ReRh2 [Cmcm], -1% biaxial strain in the (010) plane / PBEsol / lowest Γ-point phonon frequency excluding acoustic modes (imaginary reported as negative) 103.3 1/cm
In₂Al₄N₃As₃ [P3m1] / PBEsol / lowest Γ-point phonon frequency excluding acoustic modes (imaginary reported as negative) 39.19 1/cm
HfSiO4 [I41/amd], +1% uniaxial strain along [001] / r2SCAN / lowest Γ-point phonon frequency excluding acoustic modes (imaginary reported as negative) 147.4 1/cm
Ta2GaC MAX phase [P63/mmc], +2.4% biaxial strain in the (0001) plane / HSE06 / lowest Γ-point phonon frequency excluding acoustic modes (imaginary reported as negative) 65.17 1/cm